When the gas-phase reaction Nb(NtBu)(NMe2)3 → Nb(NtBu)H(NMe2)2 + MeN=CH2 is calculated with transition-state theory on ωB97M(2)//PBE0-D3(BJ) (remark: not checked against measurements; the saddle lies below the separated products), the log10 of the high-pressure rate constant in s⁻¹ (200 °C) is -6.4, the log10 of the high-pressure rate constant in s⁻¹ (300 °C) is -2.9 and the log10 of the high-pressure rate constant in s⁻¹ (400 °C) is -0.5.
When the gas-phase reaction TiH(NMe2)3 → Ti(NMe2)2 + HNMe2 is calculated with transition-state theory on r2SCAN-D4//PBE0-D3(BJ) (remark: not checked against measurements; the saddle lies below the separated products; the program warned about an electronic state; the products need a change of spin), the log10 of the high-pressure rate constant in s⁻¹ (200 °C) is -10.1, the log10 of the high-pressure rate constant in s⁻¹ (300 °C) is -5.9 and the log10 of the high-pressure rate constant in s⁻¹ (400 °C) is -3.0.
When the gas-phase reaction Te(NHtBu)2 → Te(NH2)(NHtBu) + Me2C=CH2 is calculated with transition-state theory on ωB97M-V//PBE0-D3(BJ) (remark: not checked against measurements), the log10 of the high-pressure rate constant in s⁻¹ (200 °C) is -18.1, the log10 of the high-pressure rate constant in s⁻¹ (300 °C) is -12.6 and the log10 of the high-pressure rate constant in s⁻¹ (400 °C) is -8.7.
When the gas-phase reaction SbH2(OEt) → SbH3 + MeCHO is calculated with transition-state theory on ωB97M-V//PBE0-D3(BJ) (remark: not checked against measurements), the log10 of the high-pressure rate constant in s⁻¹ (200 °C) is -11.9, the log10 of the high-pressure rate constant in s⁻¹ (300 °C) is -7.4 and the log10 of the high-pressure rate constant in s⁻¹ (400 °C) is -4.3.
We ran transition-state theory on r2SCAN-D4//PBE0-D3(BJ) on the gas-phase reaction Pb(NEt2)2 → PbH(NEt2) + EtN=CHMe (remark: not checked against measurements) and found that its log10 of the high-pressure rate constant in s⁻¹ (200 °C) is 1.8, its log10 of the high-pressure rate constant in s⁻¹ (300 °C) is 3.9 and its log10 of the high-pressure rate constant in s⁻¹ (400 °C) is 5.3.
When the gas-phase reaction GaH2(OEt) → GaH + EtOH is calculated with transition-state theory on PBE0-D3(BJ) (remark: not checked against measurements), the log10 of the high-pressure rate constant in s⁻¹ (200 °C) is -11.4, the log10 of the high-pressure rate constant in s⁻¹ (300 °C) is -7.0 and the log10 of the high-pressure rate constant in s⁻¹ (400 °C) is -4.0.
We ran transition-state theory on ωB97M-V//PBE0-D3(BJ) on the gas-phase reaction Zr(tBu)(OMe)3 → ZrH(OMe)3 + Me2C=CH2 (remark: not checked against measurements) and found that its log10 of the high-pressure rate constant in s⁻¹ (200 °C) is -2.3, its log10 of the high-pressure rate constant in s⁻¹ (300 °C) is 0.4 and its log10 of the high-pressure rate constant in s⁻¹ (400 °C) is 2.3.
When the gas-phase reaction Ga(OtBu) → Ga(OH) + Me2C=CH2 is calculated with transition-state theory on PBE0-D3(BJ) (remark: not checked against measurements), the log10 of the high-pressure rate constant in s⁻¹ (200 °C) is -14.2, the log10 of the high-pressure rate constant in s⁻¹ (300 °C) is -9.4 and the log10 of the high-pressure rate constant in s⁻¹ (400 °C) is -5.9.
When the gas-phase reaction Cu(OEt) → CuH + MeCHO is calculated with transition-state theory on ωB97M(2)//PBE0-D3(BJ) (remark: not checked against measurements), the log10 of the high-pressure rate constant in s⁻¹ (200 °C) is 1.6, the log10 of the high-pressure rate constant in s⁻¹ (300 °C) is 3.7 and the log10 of the high-pressure rate constant in s⁻¹ (400 °C) is 5.1.
When the gas-phase reaction SnH3(OEt) → SnH3(OH) + C2H4 is calculated with transition-state theory on ωB97M-V//PBE0-D3(BJ) (remark: not checked against measurements), the log10 of the high-pressure rate constant in s⁻¹ (200 °C) is -14.6, the log10 of the high-pressure rate constant in s⁻¹ (300 °C) is -9.6 and the log10 of the high-pressure rate constant in s⁻¹ (400 °C) is -6.0.
We ran transition-state theory on ωB97M(2)//PBE0-D3(BJ) on the gas-phase reaction Al(iPr)Cl2 → AlHCl2 + propene (remark: not checked against measurements) and found that its log10 of the high-pressure rate constant in s⁻¹ (200 °C) is -4.7, its log10 of the high-pressure rate constant in s⁻¹ (300 °C) is -1.6 and its log10 of the high-pressure rate constant in s⁻¹ (400 °C) is 0.5.
When the gas-phase reaction Ca(OiPr)2 → Ca(OH)(OiPr) + propene is calculated with transition-state theory on ωB97M(2)//PBE0-D3(BJ) (remark: not checked against measurements), the log10 of the high-pressure rate constant in s⁻¹ (200 °C) is -16.6, the log10 of the high-pressure rate constant in s⁻¹ (300 °C) is -11.4 and the log10 of the high-pressure rate constant in s⁻¹ (400 °C) is -7.7.